DFT results

DFT-r2SCAN run on ordered Sr0.5Ca0.5TiO3 (I-42m) (remark: doubtful) finished: directional harmonic mean hole mass ⟨1/mh*⟩⁻¹ = 1.794 m_e